Computed values

Be2Mg2Se3Te (R3m) / DFT-PBEsol / compression modulus 53 GPa